DFT results

r²SCAN gives Au6BSn2 in Fm-3m a volume of 18.4 A^3/atom.
LDA predicts that hexagonal Co1 Ge1 N2 in P6₃/mmc has a volume of 9.9 A^3/atom.